Simulation summary

When P at the C position (PC) in Ta2CN (P-6m2, No. 187) (site fraction 1/8) is calculated with PBEsol, the density of states within about 0.4 eV of the Fermi energy is 0.475 states/eV per atom.
When SrLa4Se5 (I4/mmm, No. 139) is calculated with vdW-DF3-opt1 (remark: doubtful: it includes the strain energy of another functional's geometry), the E_form is -2.05 eV atom⁻¹.
When the (110) surface of OsSi2 (Cmce) (9.5 Å film) is calculated with MACE-MPA-0 (machine-learned potential), the surface formation energy is 1.42 J/m2.
When an AuAlS2(101) slab (P42/m, No. 84) (t_film = 8.3 Å) is calculated with HSE06, the surface formation energy is 0.35 J/m2.